Simulation summary

According to PBEsol, monoclinic Zn₃MoN₄ (#4) has a mean electron effective mass of 0.91 electron masses. According to PBE, tetragonal K₂NaCl₃ (#139) (-3% equibiaxial strain in (001), other strain components zero) has a mean electron effective mass of 0.44 electron masses. According to PBE, cristobalite-like GeSe₂ (#122) has a mean electron effective mass of 0.80 electron masses. At the PBEsol level, rhodochrosite (MnCO₃) shows a mean electron effective mass of 1.40 electron masses. According to AM05, orthorhombic Ba₂CaTi₃O₉ (#65) (shear strain of +1.2% between the [001] and [100] directions) (remark: doubtful: the result may have an error that comes from the set-up or the analysis) has a mean electron effective mass of 0.55 electron masses. According to PBE, Pb2ScTaO6 (P4/mmm) (remark: doubtful) has a mean electron effective mass of 0.47 electron masses. According to PBE+D3, rhombohedral Ag₃BiO₃ (#161) has a mean electron effective mass of 1.25 electron masses. At the mBJ level, tetragonal Li₄NaF₅ (#139) (shear strain of +1.12% between the [001] and [100] directions) shows a mean electron effective mass of 0.83 electron masses. At the PBEsol level, TiSiO4 (Fmmm) (remark: doubtful) shows a mean electron effective mass of 1.31 electron masses. At the r2SCAN level, Sc2GeSiO7 (Cm) shows a mean electron effective mass of 2.16 electron masses. At the r2SCAN level, orthorhombic ZrTi₃O₈ (#21) shows a mean electron effective mass of 0.71 electron masses. According to WC, trigonal Sc₃C₂I (#164) (remark: doubtful: the gap is so narrow that the bands may be inverted) has a mean electron effective mass of 0.41 electron masses. At the PBE level, rhombohedral In₃AlO₆ (#146) (+2.4% equibiaxial strain in (101̄0), other strain components zero) shows a mean electron effective mass of 0.17 electron masses. At the AM05 level, rhombohedral NaKTa₂O₆ (#146) (at 2 GPa) shows a mean electron effective mass of 0.41 electron masses. According to mBJ, NaLiBi2Se4 (P4mm) has a mean electron effective mass of 0.13 electron masses. According to PBE, PbGe2SiO8 (P2) has a mean electron effective mass of 0.17 electron masses. At the LDA level, rhombohedral In₃Ga₂Al₂P₇ (#160) (biaxial ε_∥ = +2.4%, (101̄0) plane) shows a mean electron effective mass of 0.10 electron masses. At the PBE level, orthorhombic GaAlN₂ (#26) (uniaxial [010] strain of -1%) shows a mean electron effective mass of 0.24 electron masses. According to LDA, K2NiF4-type Sr₂ZrO₄ (uniaxial [001] strain of -1.6%) (remark: doubtful) has a mean electron effective mass of 0.50 electron masses. According to BLYP, Al5InN6 (P4/mmm) has a mean electron effective mass of 0.47 electron masses. At the PBE level, trigonal Cu₂InAlO₄ (#149) shows a mean electron effective mass of 0.52 electron masses. At the PBEsol level, rhombohedral GaAlO₃ (#160) shows a mean electron effective mass of 0.29 electron masses. According to PBE, Hf2ZrSnO8 (Pmm2) has a mean electron effective mass of 0.45 electron masses. According to PBE, PbSi4C5 (R3m) has a mean electron effective mass of 0.37 electron masses. In the lab, AgCl (Fm-3m) at ambient pressure shows an electron mass of 0.43 m_e. According to GFN1-xTB (tight binding), rock-salt AgCl (Fm-3m) (at 4 GPa) has a mean electron effective mass of 0.67 electron masses. At the PBE level, monoclinic GaAl₂N₃ (#8) (biaxial ε_∥ = -0.5%, (001) plane) shows a mean electron effective mass of 0.26 electron masses. Experiment gives SiO2 (amorphous) an electron mass of 0.5 m_e (film, tunnelling effective mass, thermally grown thin oxide, Fowler-Nordheim tunnelling). At the PBE+D4 level, α-quartz SiO₂ (biaxial ε_∥ = -1%, (0001) plane) (remark: doubtful: the differences between the cells may be largely numerical noise or rounding) shows a mean electron effective mass of 0.49 electron masses. At the PBEsol level, an atomically thin sheet of BiSb₃Te₆ (strained +1.5% along both in-plane axes) shows a mean electron effective mass of 0.09 electron masses. At the PBEsol level, cubic perovskite YAlO₃ shows a mean electron effective mass of 0.46 electron masses. According to PBEsol, trigonal YGaN₂ (#156) has a mean electron effective mass of 0.14 electron masses. At the r2SCAN level, an atomically thin sheet of Hf₃Zr₂S₁₀ (uniaxial Δa/a_0 = +0.5%, with a the shortest lattice vector) (remark: doubtful) shows a mean electron effective mass of 0.55 electron masses. According to PBE, Na6O2BrI (P4/mmm) has a mean electron effective mass of 0.29 electron masses.